{"compound": "orthorhombic SrPtO3", "space_group": "No. 63", "method": "r2SCAN", "a [Å]": 3.205, "lattice constant b [Å]": 10.28, "unit-cell edge length c [Å]": 7.559, "volumetric mass density [g/cm^3]": 8.818, "average nearest-neighbor distance [Å]": 2.124, "shortest nearest-neighbor distance [Å]": 2.032}
{"compound": "tetragonal Hf2PdCu2", "space_group": "No. 127", "system": "Ag substituting for Pd, on 1 of 6 sublattice sites", "method": "OFR2", "DOS near EF (about ±0.4 eV) [states/eV per atom]": 0.763}
{"compound": "hexagonal Fe5Si3", "space_group": "No. 193", "system": "Pt substituting for Fe (15-fold site), on 1 of 20 sublattice sites", "method": "PBEsol+SOC", "DOS near EF (about ±0.4 eV) [states/eV per atom]": 0.861, "cell spin magnetic moment [μ_B]": 29.52, "maximum site-projected spin moment [μ_B]": 1.899, "maximum absolute local orbital moment [μ_B]": 0.048}
{"compound": "tetragonal Zr4TiC5 (110)", "space_group": "No. 139", "system": "9.2-Å-thick slab", "method": "r2SCAN", "DOS near EF (about ±0.2 eV) [states/eV per atom]": 0.132}
{"compound": "UTcC2", "space_group": "Pnma", "method": "PBEsol", "formation energy [eV/atom]": -0.23}
{"compound": "SnGe3S2Se2", "space_group": "R3m", "system": "neutral Sn-on-Ge antisite (site 3 of 3), 32-atom cell, from the pure elements", "method": "HSE06", "remark": "doubtful: it includes the strain energy of another functional's geometry", "formation enthalpy [eV]": -0.15}
{"compound": "beta′-MoO3", "space_group": "No. 14", "system": "Y substituting for Mo (site 2 of 2), on 1 of 8 sublattice sites", "method": "r2SCAN", "maximum site-projected spin moment [μ_B]": 0.593}
{"compound": "orthorhombic SrThBr6", "space_group": "No. 51", "system": "nanosheet, number of layers: 1", "method": "PET-OMat-S+D3(BJ) (machine-learned potential)", "formation energy [eV/atom]": -2.14}
{"compound": "tetragonal Ir4Ga3Al", "space_group": "No. 123", "system": "neutral antisite Ir on the Ga sublattice (site 1 of 2), 32-atom simulation cell", "method": "HSE03", "DOS near EF (about ±0.4 eV) [states/eV per atom]": 0.239}
{"compound": "rhombohedral CdSn3Se4 (10-10)", "space_group": "No. 166", "system": "4.8-Å-thick slab", "method": "LDA", "ionization potential (IP) [eV]": 4.85}
{"compound": "trigonal La2Au3Zn6", "space_group": "No. 157", "method": "HISS", "DOS near EF (about ±0.4 eV) [states/eV per atom]": 0.477}
{"compound": "monoclinic Ag2HgSe2", "space_group": "No. 12", "system": "neutral Hg self-interstitial, 35-atom simulation cell", "method": "RS-DDH", "computed maximum gap around the Fermi energy [eV]": 0.947, "computed E_LUMO − E_HOMO [eV]": 0.947}
{"compound": "tetragonal Ti2Ni (101)", "space_group": "No. 140", "system": "13.2-Å-thick slab", "method": "HSE06", "remark": "doubtful: it includes the strain energy of another functional's geometry", "specific surface energy [J m-2]": 2.10}
{"compound": "monoclinic Cd8S4SeTe3", "space_group": "No. 8", "system": "Ag substituting for Cd (site 4 of 8), 6.25% Ag doping", "method": "PBEsol", "computed E_LUMO − E_HOMO [eV]": 0.000}
{"compound": "cubic CaYRhPd", "space_group": "No. 216", "system": "neutral vacancy on the Pd sublattice, 32-atom simulation cell", "method": "PBEsol", "DOS near EF (about ±0.4 eV) [states/eV per atom]": 0.463}
{"compound": "Zr4In2N", "space_group": "I41/amd", "system": "(110) surface, 7.8 Å film", "method": "HSE06", "computed energy band gap [eV]": 0.00}
{"compound": "USiS", "space_group": "P4/nmm", "system": "neutral S vacancy, 24-atom cell, from the pure elements", "method": "PET-OMat-S (machine-learned potential)", "formation enthalpy [eV]": 4.27}
{"compound": "tetragonal Ba2Ag3ZnAl4", "space_group": "No. 115", "system": "neutral vacancy on the Al sublattice (site 2 of 3), 40-atom simulation cell", "method": "PBEsol", "remark": "doubtful: the average over energy may be far from the value at the Fermi level itself, and can even change the other way", "DOS near EF (about ±0.4 eV) [states/eV per atom]": 0.615}
{"compound": "hexagonal Ba2Ag2AsSb (11-20)", "space_group": "No. 187", "system": "9.4-Å-thick slab", "method": "r2SCAN", "electron affinity χ [eV]": 2.81}
{"compound": "tetragonal InBi", "space_group": "No. 129", "system": "Re substituting for In, 25% Re doping", "method": "HSE03", "DOS near EF (about ±0.4 eV) [states/eV per atom]": 0.535}
{"compound": "orthorhombic Pb3CdSSe3", "space_group": "No. 44", "system": "nanosheet, 2L", "method": "optB88-vdW", "electron effective mass m* [mₑ]": 0.25}
{"compound": "trigonal Ag8Cu", "space_group": "No. 162", "method": "r2SCAN", "a [Å]": 4.967, "unit-cell edge length c [Å]": 7.031}
{"compound": "tetragonal MgScCu2", "space_group": "No. 123", "system": "Au substituting for Cu, on 1 of 16 sublattice sites", "method": "PBEsol", "DOS near EF (about ±0.4 eV) [states/eV per atom]": 0.533}
{"compound": "tetragonal BaRh2GaAs", "space_group": "No. 107", "system": "Al substituting for Ga, on 1 of 5 sublattice sites", "method": "MS0", "remark": "doubtful: it includes the strain energy of another functional's geometry", "substitutional energy [eV]": 0.03}
{"compound": "In2AlGaS3Se", "system": "nanosheet", "method": "PBEsol", "remark": "doubtful", "electron affinity χ [eV]": 4.17}
{"compound": "monoclinic Mg3PdIn (100)", "space_group": "No. 12", "system": "10.2-Å-thick slab", "method": "r2SCAN", "E_vac − EF [eV]": 3.53}
{"compound": "tetragonal Pt3PdNi4 (110)", "space_group": "No. 99", "system": "3.8-Å-thick slab", "method": "HSE06", "remark": "doubtful", "E_vac − EF [eV]": 5.05}
{"compound": "Zr5Ru", "space_group": "P4/mmm", "system": "(110) surface, 9.2 Å film", "method": "r2SCAN", "DOS near EF (about ±0.2 eV) [states/eV per atom]": 1.118}
{"compound": "monoclinic SrAgBiSe3", "space_group": "No. 11", "system": "neutral vacancy on the Se sublattice (next to 1 Ag, 2 Bi and 3 Sr), 24-atom simulation cell", "method": "DD-r2SCANH+SOC", "computed maximum gap around the Fermi energy [eV]": 1.104, "computed E_LUMO − E_HOMO [eV]": 1.104}
{"compound": "orthorhombic La2Pd2Pt2AgGa3", "space_group": "No. 24", "method": "r2SCAN", "DOS near EF (about ±0.4 eV) [states/eV per atom]": 0.536}
{"compound": "cubic Pd3Bi2S2", "space_group": "No. 199", "system": "Sb substituting for Bi, on 1 of 8 sublattice sites", "method": "r2SCAN+SOC", "remark": "doubtful: it includes the strain energy of another functional's geometry", "substitutional energy [eV]": -0.02}
{"compound": "orthorhombic Ba2CuGa7", "space_group": "No. 35", "system": "Al substituting for Ga (site 2 of 5), on 1 of 21 sublattice sites", "method": "r2SCAN+SOC", "remark": "doubtful: it includes the strain energy of another functional's geometry", "substitutional energy [eV]": 0.32}